{"formula": "C8H4BrNO3", "sg": "Pna21", "xc": "r2SCAN+rVV10", "electron effective mass [m_e]": 2.80}
{"formula": "trigonal Sr3Hf2TiO9", "sg": "P-3m1", "xc": "DFT-r2SCAN", "electron effective mass [m_e]": 0.89}